Task: estimate the PET-MAD corrected by r2SCAN result for orthorhombic CuGeMg [Pnma, #62].
Answer: melting enthalpy normalized to the cold crystal's volume 1.59 kJ/cm³